Simulation summary

With rev-vdW-DF2, we obtain for the reaction HfCpCl3* + H* → HfCpCl2* + HCl* on Si-terminated HfSi(210) (axes b < c < a) (remark: a reactant or product has no intact minimum) a Hf-Cl distance in the transition state (breaking bond) of 4.88 Å, a Cl-H distance in the transition state (forming bond) of 1.44 Å, a magnitude of the transition state's imaginary frequency (rigid slab) of 70 cm-1, a net Bader charge on the adsorbate in the transition state of -0.27 e and a zero-point correction to the forward barrier of -0.07 eV.
Calculations on the reaction Hf(cyclo[CCHCHCHCH])Cp(NH)Cl* → Hf(cyclo[CCHCHCHCH])Cp(NH)* + Cl* on Hf/N-terminated HfN(100) with rev-vdW-DF2 yield a Hf-Cl distance in the transition state (breaking bond) of 2.96 Å, a magnitude of the transition state's imaginary frequency (rigid slab) of 24 cm-1, a net Bader charge on the adsorbate in the transition state of -1.31 e and a zero-point correction to the forward barrier of 0.03 eV.